Calculated properties

At the r2SCAN meta-GGA level, orthorhombic Nb2BaO6(100) (space group #51) (terminated by a half-occupied layer of BaO over O) shows a calculated surface band gap of 2.34 eV.
At the r2SCAN meta-GGA level, the (110) surface of Mg3BN3 (space group P4/mmm) (ending in Mg3BN3 over Mg3BN3) shows a calculated surface band gap of 0.67 eV.
At the r2SCAN meta-GGA level, pyrochlore Ru2Gd2O7(110) (terminated by a half-occupied layer of GdRu over 2 O) shows a calculated surface band gap of 0.13 eV.
According to r²SCAN+rVV10, rock-salt PbPo(100) (terminated by PbPo over PbPo) has a calculated surface band gap of 0.46 eV.
At the r2SCAN meta-GGA level, rhombohedral In2C3N6(01-12) (space group #167) (terminated by N over C) shows a calculated surface band gap of 2.53 eV.
According to r2SCAN meta-GGA, the (100) surface of Sr3BCNCl2 (space group Pnma) (ending in Cl over Cl) has a calculated surface band gap of 1.98 eV.
At the r2SCAN meta-GGA level, monoclinic Cs2RbFeC6N6(10-1) (space group #14) (terminated by N over C, N and N) shows a calculated surface band gap of 0.49 eV.
According to r²SCAN+U, double perovskite WCoCa2O6(001) (terminated by a half-occupied layer of Ca2O2 over 2 O) has a calculated surface band gap of 2.70 eV.
According to r2SCAN meta-GGA, rhombohedral SrZnC2O6(0001) (space group #148) (terminated by a half-occupied layer of Zn over CO3) has a calculated surface band gap of 4.47 eV.
At the r2SCAN meta-GGA level, monoclinic Mg3PtO8B2(100) (space group #12) (terminated by O over Mg, O and B) shows a calculated surface band gap of 2.78 eV.
At the r2SCAN meta-GGA level, the (101) surface of BaPr2ZnO5 (space group I4/mcm) (ending in half a plane of O over Pr) (remark: 4f levels left out) shows a calculated surface band gap of 3.07 eV.
At the r2SCAN meta-GGA level, monoclinic CuCoP2O8(10-1) (space group #11) (terminated by 3 O over Co) shows a calculated surface band gap of 0.15 eV.
According to r²SCAN+rVV10, monoclinic HgCu2SiTe3S(010) (space group #8) (terminated by CuTe over HgSiTeS) has a calculated surface band gap of 0.22 eV.
According to r2SCAN meta-GGA, monoclinic InRbP2O7(100) (space group #14) (terminated by O over O and PO) has a calculated surface band gap of 3.69 eV.
At the r2SCAN meta-GGA level, monoclinic W2NdKO8(110) (space group #12) (terminated by O over O and KNdO2) (remark: 4f levels left out) shows a calculated surface band gap of 4.10 eV.
At the r²SCAN+U level, tetragonal CrLaSrO4(110) (space group #107) (terminated by a half-occupied layer of O over SrLaCrO2) shows a calculated surface band gap of 2.05 eV.
According to r2SCAN meta-GGA, orthorhombic IrSr2O5(100) (space group #62) (terminated by SrO2 (out of SrIrO2) over O, Ir (out of SrIrO2) and O) has a calculated surface band gap of 0.17 eV.
At the r2SCAN meta-GGA level, orthorhombic CaN6(011) (space group #70) (terminated by N over N, N and Ca) shows a calculated surface band gap of 3.72 eV.
At the r²SCAN+U level, monoclinic Mn3Ni2O8(100) (space group #12) (terminated by Ni over 4 O) shows a calculated surface band gap of 1.83 eV.
At the r2SCAN meta-GGA level, rhombohedral Cr2SrK2O8(01-12) (space group #166) (terminated by O over K) shows a calculated surface band gap of 2.57 eV.
At the r²SCAN+rVV10 level, tetragonal AgGdSe2(100) (space group #109) (terminated by AgGdSe2 over AgGdSe2) shows a calculated surface band gap of 0.79 eV.
At the r2SCAN meta-GGA level, trigonal AlGeO3(11-20) (space group #162) (terminated by 2 O over O) shows a calculated surface band gap of 2.58 eV.
At the r2SCAN meta-GGA level, the (010) surface of AgScCr2O8·2H2O (space group P-1) (ending in H over half a plane of O2H2 and O) shows a calculated surface band gap of 1.70 eV.
At the r2SCAN meta-GGA level, the (001) surface of KTi2H2F11 (space group P-1) (ending in F over K) shows a calculated surface band gap of 5.18 eV.
At the r2SCAN meta-GGA level, the (110) surface of cubic YOF (space group F-43m) (ending in half a plane of YOF over YOF) shows a calculated surface band gap of 4.60 eV.
According to r²SCAN+rVV10, triclinic SnSO4(010) (space group #2) (terminated by O over O and Sn) has a calculated surface band gap of 3.59 eV.
At the r2SCAN meta-GGA level, trigonal Mo2ScTlO8(10-12) (space group #164) (terminated by O over O) shows a calculated surface band gap of 3.79 eV.
According to r²SCAN+rVV10, the (100) surface of BaAg4Te3 (space group P4/mmm) (ending in half a plane of Ag2Te2 over BaAg2Te) has a calculated surface band gap of 0.15 eV.
At the r²SCAN+U level, tetragonal MoAlSr2O6(101) (space group #139) (terminated by a half-occupied layer of Al over SrO3) shows a calculated surface band gap of 0.57 eV.
According to r²SCAN+U, the (110) surface of CuMnSbO6 (space group P42nm) (ending in 3 O over Cu2Mn2Sb2O6) has a calculated surface band gap of 0.14 eV.
At the r2SCAN meta-GGA level, stannite SnCdCu2S4(001) (space group #121) (terminated by a half-occupied layer of Cu over 2 S) shows a calculated surface band gap of 0.29 eV.
At the r2SCAN meta-GGA level, rhombohedral Al2C3N6(10-11) (space group #167) (terminated by N over CN) shows a calculated surface band gap of 2.41 eV.